Calculated properties

TaPt2SeS4Te (No. 8) | rVV10 | formation energy -0.51 eV/atom